At the ωB97X-D3(BJ) level, gaseous BMe(NMe2)2⁺ (doublet, cation of: bis(dimethylamino)(methyl)borane) shows a center–ligand internuclear distance R(B–C) of 1.575 Å, a distance from the B centre to the nearest ligand N atom of 1.376 Å, a center-to-ligand d_max(B–N) of 1.531 Å, a min ∠C-B-N of 114 deg, a maximum C–B–N valence angle of 128 deg and a N–B–N angle of 117 deg.

At the ωB97X-D3(BJ) level, gaseous B(CF3)2⁻ (triplet, anion of: bis(trifluoromethyl)boron) (remark: a ground state's spin is unsure) shows a center–ligand internuclear distance R(B–C) of 1.578 Å and a C–B–C angle of 124 deg.

At the ωB97X-D3(BJ) level, the transition state of the gas-phase ligand exchange Pt(MeCp)(CH3)3 + BCl3 → Pt(MeCp)(CH3)2Cl + BCl2CH3 (singlet-state reaction) shows a forming B–C bond length of 1.60 Å and a forming-bond B-C Mayer BO of 1.10.

According to ωB97X-D3(BJ), gaseous B(vinyl)3 (name: trivinylborane) has a center–ligand internuclear distance R(B–C) of 1.564 Å and a C–B–C angle of 120 deg.